Relaxed structures from a DFT study of an ordered monolayer of the phosphonic acid C6H7O3P (R-PO(OH)2 → RPO3H* + ½ H2, R = phenyl) on bare WC(0001), ending in W

They can include metastable forms, forms that only their symmetry keeps from distorting, and reference structures, such as a clean host or a free molecule. Many lattices were held, and may come from another functional. Learned potentials proposed many of the starting structures, and made any amorphous part.

A slab (30 C, 12 H, 6 O, 2 P and 24 W atoms), relaxed in rev-vdW-DF2 with the first 18 atoms held:
74
Lattice="-7.5529 -4.3607 0 2.5176 -4.3607 0 0 0 36" pbc="T T F"
W -5.035 -5.814 1
W -2.518 -4.361 1
W -5.035 -2.907 1
W 0 -2.907 1
W -2.518 -1.454 1
W 0 0 1
C -3.357 -5.814 2.416
C -5.875 -4.361 2.416
C -0.839 -4.361 2.416
C -3.357 -2.907 2.416
C 1.678 -2.907 2.416
C -0.839 -1.454 2.416
W -5.035 -5.814 3.833
W -2.518 -4.361 3.833
W -5.035 -2.907 3.833
W 0 -2.907 3.833
W -2.518 -1.454 3.833
W 0 0 3.833
C -3.356 -5.814 5.257
C -5.874 -4.362 5.257
C -0.839 -4.361 5.257
C -3.357 -2.906 5.257
C 1.68 -2.908 5.257
C -0.839 -1.453 5.258
W -5.037 -5.815 6.682
W -0.002 -5.814 6.685
W -7.552 -4.36 6.686
W -2.518 -4.358 6.681
W -5.034 -2.908 6.684
W 0.001 -2.908 6.682
C -3.354 -5.812 8.118
C -5.877 -4.359 8.127
C -0.84 -4.363 8.119
C -3.36 -2.904 8.123
C 1.682 -2.912 8.121
C -0.843 -1.451 8.127
W -2.53 -7.257 9.518
W -5.029 -5.815 9.493
W -0.001 -5.808 9.522
W -2.522 -4.358 9.506
W 0.002 -2.909 9.491
W 0.005 -0.016 9.529
O -2.703 -7.134 11.728
O 0.131 -5.732 11.712
O -2.489 -4.489 11.72
O 0.019 -0.301 11.708
O -4.793 -5.647 11.788
O -0.266 -2.846 11.781
H -0.92 -3.601 11.924
H -5.169 -4.736 11.964
P -3.19 -5.766 12.196
P -0.937 -1.389 12.185
C -3.231 -5.744 13.988
C -0.902 -1.4 13.979
H -2.919 -3.604 14.116
H 1.14 -2.133 14.072
H -3.602 -7.874 14.166
H -0.413 -5.043 14.198
C 0.272 -1.792 14.645
C -3.467 -6.93 14.702
C 0.5 -5.341 14.718
C -3.08 -4.529 14.676
C 0.323 -1.76 16.039
C -3.528 -6.9 16.095
C 0.559 -5.308 16.112
C -3.142 -4.507 16.07
H -3.703 -7.828 16.645
H -6.318 -6.436 16.55
H -3.023 -3.558 16.597
H -0.314 -4.974 16.678
C -3.362 -5.691 16.779
C -0.791 -1.337 16.773
H -3.409 -5.672 17.871
H -0.748 -1.313 17.865

A slab (30 C, 12 H, 6 O, 2 P and 24 W atoms), relaxed in rev-vdW-DF2 with the first 18 atoms held:
74
Lattice="-7.5529 -4.3607 0 2.5176 -4.3607 0 0 0 36" pbc="T T F"
W -5.035 -5.814 1
W -2.518 -4.361 1
W -5.035 -2.907 1
W 0 -2.907 1
W -2.518 -1.454 1
W 0 0 1
C -3.357 -5.814 2.416
C -5.875 -4.361 2.416
C -0.839 -4.361 2.416
C -3.357 -2.907 2.416
C 1.678 -2.907 2.416
C -0.839 -1.454 2.416
W -5.035 -5.814 3.833
W -2.518 -4.361 3.833
W -5.035 -2.907 3.833
W 0 -2.907 3.833
W -2.518 -1.454 3.833
W 0 0 3.833
C -3.355 -5.815 5.259
C -5.873 -4.361 5.257
C -0.84 -4.362 5.257
C -3.357 -2.908 5.258
C 1.679 -2.907 5.256
C -0.84 -1.453 5.256
W -5.032 -5.814 6.682
W -2.52 -4.362 6.688
W 2.517 -4.359 6.68
W -5.033 -2.906 6.688
W -0.001 -2.906 6.679
W -2.52 -1.456 6.682
C -3.35 -5.819 8.131
C -5.874 -4.356 8.123
C -0.843 -4.359 8.123
C -3.357 -2.916 8.131
C 1.676 -2.904 8.115
C -0.841 -1.45 8.115
W -5.039 -5.814 9.492
W 0.001 -5.811 9.493
W -2.501 -4.37 9.539
W 2.513 -4.351 9.499
W -5.035 -2.926 9.539
W -0.006 -2.897 9.5
O -2.231 -4.428 11.705
O -7.485 -4.341 11.737
O -5.118 -3.191 11.704
O -0.051 -2.955 11.737
O -5.322 -5.752 11.781
O 0.088 -5.534 11.781
H -5.97 -6.51 11.917
H -1.448 -0.993 11.918
P -6.016 -4.31 12.195
P -0.813 -4.211 12.197
H -1.224 -6.396 14.038
H -3.922 -5.055 14.034
C -5.969 -4.335 13.987
C -0.813 -4.265 13.989
H 2.076 -3.609 14.245
H -0.417 -2.15 14.247
C -1.056 -5.491 14.632
C -4.786 -4.74 14.629
C -4.559 -8.289 14.745
C -0.601 -3.104 14.747
C -1.07 -5.549 16.026
C -4.725 -4.748 16.023
C -4.488 -8.293 16.139
C -0.624 -3.169 16.142
H -1.246 -6.506 16.522
H -3.808 -5.075 16.518
H -5.354 -7.971 16.721
H -0.461 -2.258 16.723
C -0.854 -4.391 16.78
C -5.833 -4.345 16.777
H -5.779 -4.352 17.869
H -0.863 -4.442 17.872

A slab (30 C, 12 H, 6 O, 2 P and 24 W atoms), relaxed in rev-vdW-DF2 with the first 18 atoms held:
74
Lattice="-5.0353 5.8142 0 -5.0353 -2.9071 0 0 0 36" pbc="T T F"
W -2.518 -1.453 1
W -5.035 0 1
W 0 0 1
W -7.553 1.454 1
W -2.518 1.454 1
W -5.035 2.907 1
C -5.875 -1.453 2.416
C -3.357 0 2.416
C -5.875 1.454 2.416
C -8.392 2.907 2.416
C -3.357 2.907 2.416
C -5.875 4.361 2.416
W -2.518 -1.453 3.833
W -5.035 0 3.833
W 0 0 3.833
W -7.553 1.454 3.833
W -2.518 1.454 3.833
W -5.035 2.907 3.833
C -5.874 -1.453 5.259
C -3.356 0 5.258
C -5.874 1.454 5.258
C -8.391 2.907 5.258
C -3.356 2.907 5.258
C -5.873 4.36 5.258
W -2.517 -1.451 6.685
W -5.036 0.002 6.687
W 0.001 0 6.686
W -7.552 1.453 6.687
W -2.519 1.455 6.686
W -5.035 2.907 6.687
C -5.874 -1.449 8.126
C -3.365 0.004 8.126
C -5.874 1.455 8.127
C -8.394 2.914 8.12
C -3.364 2.909 8.124
C -5.875 4.363 8.125
W -2.513 -1.445 9.507
W -5.051 -0.004 9.526
W -7.56 1.457 9.505
W -2.516 1.454 9.504
W -10.063 2.903 9.509
W -5.035 2.901 9.53
O -5.185 -0.168 11.683
O -5.239 2.885 11.666
O -7.441 4.334 11.746
O -5.007 -2.796 11.752
O -2.259 1.228 11.801
O -7.595 1.807 11.836
H -2.506 0.25 11.89
H -8.563 2.096 11.909
P -5.704 -1.497 12.201
P -6.64 3.1 12.207
H -4.319 3.276 13.885
C -5.75 -1.359 13.991
H -4.484 0.394 14.015
C -6.471 3.077 13.994
H -2.042 -0.145 14.28
H -8.588 2.846 14.419
C -5.186 3.213 14.549
C -5.049 -0.319 14.621
C -1.478 0.658 14.76
C -7.585 2.958 14.838
C -5.027 3.251 15.933
C -5.097 -0.192 16.01
C -1.529 0.797 16.148
C -7.416 2.989 16.224
H -4.023 3.357 16.355
H -4.553 0.62 16.493
H -2.125 0.097 16.736
C -5.852 -1.084 16.774
C -6.14 3.141 16.771
H -8.29 2.903 16.874
H -5.892 -0.975 17.861
H -6.012 3.171 17.857

A slab (30 C, 12 H, 6 O, 2 P and 24 W atoms), relaxed in rev-vdW-DF2 with the first 18 atoms held:
74
Lattice="-7.5529 -4.3607 0 2.5176 -4.3607 0 0 0 36" pbc="T T F"
W -5.035 -5.814 1
W -2.518 -4.361 1
W -5.035 -2.907 1
W 0 -2.907 1
W -2.518 -1.454 1
W 0 0 1
C -3.357 -5.814 2.416
C -5.875 -4.361 2.416
C -0.839 -4.361 2.416
C -3.357 -2.907 2.416
C 1.678 -2.907 2.416
C -0.839 -1.454 2.416
W -5.035 -5.814 3.833
W -2.518 -4.361 3.833
W -5.035 -2.907 3.833
W 0 -2.907 3.833
W -2.518 -1.454 3.833
W 0 0 3.833
C -3.357 -5.815 5.257
C -5.874 -4.361 5.256
C -0.839 -4.361 5.256
C -3.357 -2.907 5.257
C 1.679 -2.907 5.257
C -0.839 -1.454 5.257
W -5.037 -5.814 6.685
W -0.002 -5.814 6.684
W -7.552 -4.36 6.683
W -2.517 -4.36 6.682
W -5.035 -2.909 6.683
W 0 -2.909 6.684
C -3.361 -5.815 8.123
C -5.871 -4.36 8.124
C -0.836 -4.36 8.123
C -3.359 -2.904 8.123
C 1.678 -2.905 8.125
C -0.843 -1.455 8.123
W -2.518 -7.257 9.515
W -5.033 -5.818 9.524
W -2.52 -4.363 9.492
W 0.001 -2.897 9.516
W -2.516 -1.457 9.521
W -0.001 -0.004 9.494
O -2.507 -7.047 11.715
O -4.877 -5.924 11.717
O 0.015 -2.686 11.716
O -2.368 -1.553 11.703
O -2.761 -4.462 11.814
O 2.285 -4.481 11.8
H -3.417 -3.709 11.929
H 1.65 -3.719 11.955
P -3.427 -5.923 12.197
P -0.925 -1.579 12.191
C -3.426 -5.962 13.994
H -6.242 -3.749 14.02
C -0.952 -1.602 13.984
H -0.468 -5.231 14.097
H 1.082 -2.329 14.176
H -3.116 -3.831 14.294
C -3.628 -7.202 14.624
C 0.404 -5.565 14.666
C 0.175 -2.026 14.707
C -3.282 -4.802 14.769
C -3.694 -7.273 16.015
C 0.131 -2.067 16.1
C -2.149 -1.244 16.06
C -3.346 -4.881 16.161
H -6.367 -3.881 16.496
H -0.54 -5.296 16.583
H 1.007 -2.411 16.655
C -3.554 -6.114 16.784
H -3.234 -3.971 16.755
C -1.031 -1.68 16.777
H -3.607 -6.173 17.875
H -1.062 -1.717 17.869

A slab (33 C, 12 H, 6 O, 2 P and 28 W atoms), relaxed in rev-vdW-DF2 with the first 21 atoms held:
81
Lattice="-7.5529 -7.2678 0 2.5176 -4.3607 0 0 0 36" pbc="T T F"
W -5.035 -8.721 1
W -2.518 -7.268 1
W -5.035 -5.814 1
W 0 -5.814 1
W -2.518 -4.361 1
W 0 -2.907 1
W 0 0 1
C -3.357 -8.721 2.416
C -5.874 -7.268 2.416
C -0.839 -7.268 2.416
C -3.357 -5.814 2.416
C -0.839 -4.361 2.416
C 1.678 -2.907 2.416
C -0.839 -1.454 2.416
W -5.035 -8.721 3.833
W -2.518 -7.268 3.833
W -5.035 -5.814 3.833
W 0 -5.814 3.833
W -2.518 -4.361 3.833
W 0 -2.907 3.833
W 0 0 3.833
C -3.357 -8.723 5.261
C -5.874 -7.269 5.26
C -0.84 -7.268 5.257
C -3.357 -5.814 5.259
C -0.84 -4.36 5.257
C 1.679 -2.908 5.258
C -0.839 -1.453 5.257
W -5.034 -8.723 6.69
W -7.549 -7.268 6.687
W -2.52 -7.268 6.684
W -5.035 -5.815 6.692
W 0 -5.813 6.682
W -2.52 -4.36 6.686
W 0.002 -2.907 6.683
C -5.867 -10.179 8.128
C -3.353 -8.728 8.129
C -5.873 -7.271 8.133
C -0.847 -7.278 8.113
C -3.358 -5.805 8.133
C -0.851 -4.345 8.113
C -0.828 -1.453 8.114
W -5.025 -8.727 9.517
W -2.509 -7.248 9.498
W -5.038 -5.825 9.529
W -0.01 -5.806 9.453
W 2.494 -4.381 9.522
W -2.512 -4.334 9.542
W -0.001 -2.912 9.507
O -5.118 -8.588 11.729
O -4.928 -5.727 11.719
O -2.778 -4.226 11.7
O -2.587 -7.518 11.781
O 0.324 -2.758 11.831
O 0.021 -0.216 11.754
H -3.571 -7.702 11.925
H 1.004 -3.489 11.942
P -6.566 -8.566 12.232
P -4.193 -4.478 12.198
C -6.555 -8.595 14.023
H -1.194 -6.652 14.013
C -4.158 -4.413 13.989
H -4.531 -9.359 14.143
H 1.479 -4.967 14.208
H -4.584 -6.516 14.267
C -1.336 -7.554 14.616
C -5.418 -9.055 14.705
C -0.151 -0.96 14.741
C -4.352 -5.568 14.758
C -1.222 -7.498 16.005
C -5.427 -9.127 16.099
C -4.239 -5.505 16.148
C -0.156 -1.042 16.132
H -0.988 -6.548 16.491
H -4.537 -9.483 16.623
H -4.38 -6.412 16.741
H 1.468 -5.111 16.689
C -6.571 -8.758 16.811
C -3.93 -4.292 16.771
H -6.576 -8.821 17.902
H -3.839 -4.247 17.859

A slab (33 C, 12 H, 6 O, 2 P and 28 W atoms), relaxed in rev-vdW-DF2 with the first 21 atoms held:
81
Lattice="-5.0353 5.8142 0 -2.5176 -7.2678 0 0 0 36" pbc="T T F"
W -2.518 -4.361 1
W -5.035 -2.907 1
W -2.518 -1.454 1
W -5.035 0 1
W 0 0 1
W -2.518 1.454 1
W -5.035 2.907 1
C -3.357 -5.814 2.416
C -3.357 -2.907 2.416
C -5.875 -1.454 2.416
C -0.839 -1.454 2.416
C -3.357 0 2.416
C -5.875 1.454 2.416
C -3.357 2.907 2.416
W -2.518 -4.361 3.833
W -5.035 -2.907 3.833
W -2.518 -1.454 3.833
W -5.035 0 3.833
W 0 0 3.833
W -2.518 1.454 3.833
W -5.035 2.907 3.833
C -3.355 -5.814 5.258
C -3.357 -2.907 5.26
C -5.874 -1.455 5.26
C -0.84 -1.452 5.259
C -3.355 -0.001 5.257
C -5.874 1.454 5.258
C -3.357 2.909 5.258
W -2.518 -4.358 6.687
W -5.034 -2.906 6.692
W -2.519 -1.455 6.69
W -5.037 -0.001 6.684
W -2.517 1.454 6.682
W -5.037 2.909 6.684
W -5.033 5.812 6.689
C -3.343 -5.809 8.114
C -3.364 -2.905 8.143
C -5.867 -1.452 8.136
C -0.845 -1.453 8.131
C -3.361 -0.015 8.11
C -5.878 1.448 8.121
C -3.366 2.921 8.115
W -2.526 -7.255 9.505
W -2.532 -4.361 9.523
W -5.064 -2.925 9.539
W -2.501 -1.436 9.537
W -5.008 0.011 9.515
W -2.513 1.453 9.452
W -5.033 2.887 9.499
O -4.957 -0.111 11.637
O -2.401 -4.25 11.719
O -2.43 -1.62 11.707
O -5.316 -2.753 11.767
O -5.258 2.841 11.809
O -7.257 -1.189 11.939
H -2.476 -6.03 11.962
H -4.668 3.59 12.083
P -1.835 -2.92 12.219
P -5.627 -1.332 12.237
H -4.438 0.732 13.82
C -1.909 -2.921 14.007
C -5.371 -1.205 14.006
H -2.796 -4.89 14.145
H -1.106 -0.916 14.177
C -4.755 -0.049 14.515
H -3.674 4.113 14.492
C -2.423 -4.027 14.701
C -1.462 -1.797 14.72
C -5.752 -2.233 14.883
C -4.549 0.083 15.886
C -2.463 -4.018 16.093
C -1.492 -1.802 16.114
C -5.553 -2.088 16.255
H -4.073 0.986 16.277
H -2.86 -4.885 16.629
H -1.136 -0.928 16.665
C -1.985 -2.914 16.801
C -4.957 -0.928 16.758
H -5.854 -2.89 16.933
H -4.798 -0.821 17.834
H -2.012 -2.911 17.894

A slab (33 C, 12 H, 6 O, 2 P and 28 W atoms), relaxed in rev-vdW-DF2 with the first 21 atoms held:
81
Lattice="-7.5529 -7.2678 0 2.5176 -4.3607 0 0 0 36" pbc="T T F"
W -5.035 -8.721 1
W -2.518 -7.268 1
W -5.035 -5.814 1
W 0 -5.814 1
W -2.518 -4.361 1
W 0 -2.907 1
W 0 0 1
C -3.357 -8.721 2.416
C -5.874 -7.268 2.416
C -0.839 -7.268 2.416
C -3.357 -5.814 2.416
C -0.839 -4.361 2.416
C 1.678 -2.907 2.416
C -0.839 -1.454 2.416
W -5.035 -8.721 3.833
W -2.518 -7.268 3.833
W -5.035 -5.814 3.833
W 0 -5.814 3.833
W -2.518 -4.361 3.833
W 0 -2.907 3.833
W 0 0 3.833
C -3.358 -8.722 5.257
C -5.877 -7.269 5.259
C -0.837 -7.269 5.258
C -3.357 -5.814 5.257
C -0.837 -4.36 5.261
C 1.677 -2.908 5.259
C -0.839 -1.454 5.261
W -5.038 -8.724 6.686
W -2.517 -7.268 6.681
W -5.036 -5.814 6.68
W 0.003 -5.815 6.687
W -2.516 -4.36 6.687
W 2.516 -4.359 6.69
W 0.001 -2.906 6.693
C -5.873 -10.172 8.135
C -3.367 -8.73 8.107
C -5.877 -7.272 8.124
C -0.82 -7.276 8.117
C -3.363 -5.802 8.113
C -0.84 -4.357 8.136
C -0.834 -1.455 8.132
W -5.02 -8.698 9.531
W -7.545 -7.261 9.521
W -2.513 -7.276 9.451
W -5.035 -5.798 9.496
W -0.009 -5.818 9.502
W -2.53 -4.383 9.541
W -0.003 -2.911 9.533
O -5.093 -8.569 11.709
O -7.4 -7.277 11.729
O -2.264 -4.557 11.748
O -0.152 -2.977 11.719
O -5.208 -5.975 11.79
O 0.091 -5.547 11.8
H 1.068 -5.367 11.945
H -4.277 -5.871 12.106
P -5.951 -7.414 12.197
P -0.844 -4.243 12.212
C -5.909 -7.375 13.987
C -0.823 -4.264 14.006
H -3.927 -8.239 14.094
H -1.268 -6.383 14.126
H -5.365 -10.866 14.176
H -0.358 -2.16 14.193
C -4.757 -7.809 14.662
C -6.993 -6.853 14.709
C -1.092 -5.461 14.689
C -0.573 -3.088 14.728
C -4.689 -7.709 16.052
C -6.924 -6.773 16.101
C -1.109 -5.476 16.083
C -0.596 -3.109 16.123
H -3.795 -8.054 16.577
H -1.304 -6.413 16.612
H -5.256 -10.732 16.658
H -0.406 -2.186 16.677
C -5.771 -7.192 16.771
C -0.864 -4.301 16.8
H -5.717 -7.117 17.86
H -0.876 -4.318 17.893

A slab (18 C, 6 H, 3 O, 1 P and 16 W atoms), relaxed in rev-vdW-DF2 with the first 12 atoms held:
44
Lattice="-5.0353 -2.9071 0 2.5176 -4.3607 0 0 0 36" pbc="T T F"
W -2.518 -4.361 1
W 0 -2.907 1
W -2.518 -1.454 1
W 0 0 1
C -0.839 -4.361 2.416
C -3.357 -2.907 2.416
C 1.678 -2.907 2.416
C -0.839 -1.454 2.416
W -2.518 -4.361 3.833
W 0 -2.907 3.833
W -2.518 -1.454 3.833
W 0 0 3.833
C -0.839 -4.361 5.26
C -3.356 -2.907 5.258
C 1.678 -2.906 5.258
C -0.839 -1.453 5.258
W -0.001 -5.813 6.686
W -2.516 -4.359 6.688
W -5.034 -2.906 6.685
W -0.002 -2.907 6.686
C -3.363 -5.799 8.114
C -0.846 -4.364 8.134
C -3.34 -2.903 8.123
C -0.848 -1.462 8.119
W -2.514 -7.264 9.455
W 0.01 -5.803 9.524
W -2.536 -4.368 9.54
W 0.011 -2.907 9.51
O -2.562 -4.153 11.714
O -2.298 -1.531 11.75
O -0.245 -3.052 11.832
H 0.054 -3.999 11.968
P -1.85 -2.914 12.232
C -1.873 -2.94 14.022
H -2.746 -4.912 14.123
H -0.991 -0.967 14.213
C -2.367 -4.064 14.7
C -1.381 -1.84 14.744
C -2.375 -4.082 16.095
C -1.392 -1.867 16.138
H -2.761 -4.958 16.623
H -1.012 -1.01 16.7
C -1.888 -2.987 16.813
H -1.894 -3.005 17.905

A slab (18 C, 6 H, 3 O, 1 P and 16 W atoms), relaxed in rev-vdW-DF2 with the first 12 atoms held:
44
Lattice="-5.0353 2.9071 0 0 -5.8142 0 0 0 36" pbc="T T F"
W 0 -2.907 1
W -2.518 -1.453 1
W 0 0 1
W -2.518 1.454 1
C -0.839 -4.361 2.416
C -3.357 -2.907 2.416
C -0.839 -1.453 2.416
C -3.357 0 2.416
W 0 -2.907 3.833
W -2.518 -1.453 3.833
W 0 0 3.833
W -2.518 1.454 3.833
C -0.84 -4.361 5.259
C -3.357 -2.908 5.258
C -0.839 -1.453 5.257
C -3.357 0 5.258
W 0 -2.906 6.683
W -2.518 -1.454 6.683
W -2.518 1.453 6.687
W -5.034 2.907 6.686
C -0.842 -4.365 8.134
C -3.365 -2.924 8.124
C -0.823 -1.446 8.115
C -3.362 0.015 8.121
W -2.518 -1.456 9.448
W -2.512 -4.36 9.544
W -5.031 -2.901 9.542
W -0.008 -2.9 9.5
O -0.038 -5.654 11.725
O -2.322 -4.344 11.765
O -0.157 -3.034 11.799
H -4.274 0.039 12.125
P -0.871 -4.48 12.218
C -0.796 -4.459 14.01
H -4.694 2.431 14.137
H -1.914 -2.609 14.177
C -0.127 -5.481 14.702
C -1.395 -3.405 14.719
C -0.066 -5.449 16.096
C -1.323 -3.376 16.112
H -4.584 2.473 16.632
H -1.784 -2.551 16.66
C -0.66 -4.398 16.8
H -0.604 -4.371 17.89

A slab (18 C, 6 H, 3 O, 1 P and 16 W atoms), relaxed in rev-vdW-DF2 with the first 12 atoms held:
44
Lattice="-5.0353 -2.9071 0 2.5176 -4.3607 0 0 0 36" pbc="T T F"
W -2.518 -4.361 1
W 0 -2.907 1
W -2.518 -1.454 1
W 0 0 1
C -0.839 -4.361 2.416
C -3.357 -2.907 2.416
C 1.678 -2.907 2.416
C -0.839 -1.454 2.416
W -2.518 -4.361 3.833
W 0 -2.907 3.833
W -2.518 -1.454 3.833
W 0 0 3.833
C -0.839 -4.36 5.259
C -3.356 -2.908 5.26
C 1.677 -2.907 5.259
C -0.84 -1.452 5.258
W -0.001 -5.814 6.688
W -2.517 -4.36 6.686
W -5.033 -2.906 6.686
W -0.002 -2.907 6.685
C -3.346 -5.812 8.119
C -0.851 -4.376 8.123
C -3.353 -2.902 8.132
C -0.849 -1.444 8.116
W -2.537 -4.358 9.521
W 0.005 -2.919 9.458
W -2.495 -1.446 9.543
W -0.008 -0.007 9.508
O -2.764 -4.29 11.742
O -2.445 -1.687 11.723
O -2.28 -7.083 11.854
H -2.56 -6.123 11.958
P -3.205 -2.904 12.233
C -3.145 -2.908 14.025
H -0.976 -2.915 14.016
H 2.264 -4.376 14.343
C -1.879 -2.917 14.635
C -4.303 -2.914 14.815
C -1.777 -2.93 16.024
C -4.192 -2.918 16.207
H -0.791 -2.939 16.495
H 2.457 -4.369 16.821
C -2.933 -2.925 16.811
H -2.851 -2.929 17.901
